Calculated properties

Ag8In in I4/mmm, tetragonal, (100) surface, 4.3 Å slab; vdW-DF2 (remark: doubtful); electron work function 4.3 eV
Zr2N in I4_1/amd, tetragonal, (001) surface, 7.1 Å slab; DFT (PBEsol); electron work function 3.3 eV